Simulation summary

- RbCuO2 (Cmcm), (100) slab, 7.3 Å thick film: DFT (PBEsol) E_surf 0.3 J m-2
- TaV2Si6 (C222), (001) surface, 19.2 Å film: PET-OMAD-S (machine-learned potential) E_surf 2.2 J m-2
- YTlGeBr6 (P312), (11-20) slab, 7.2 Å thick film: r2SCAN meta-GGA E_surf 0.1 J m-2
- Ti2CrZn (P4/mmm), (110) slab, 6.5 Å thick film: TM (remark: doubtful: it includes the strain energy of another functional's geometry) E_surf 2.6 J m-2